First-principles data

| crystal | symmetry | method | remark | formation energy referenced to the P-3m1 phases of HfSe2 and HfS2 [meV per atom] |
|---|---|---|---|---|
| Hf3SeS5 | P31m | HSE06 | doubtful: it includes the strain energy of another functional's geometry | 0.400 |